{"compound": "Sr₂TmNbO₆", "space_group": "P2₁/c", "method": "PBE", "remark": "4f levels left out", "theoretical electronic band gap [eV]": 3.36}